## Na2Li4Br3Cl3 (Cm, #8)
TASK results
theoretical direct–fundamental bandgap difference (TASK): 0.03 eV

## AgCdVO4 (P-42_1m, #113)
TASK results
theoretical direct–fundamental bandgap difference (TASK): 0.12 eV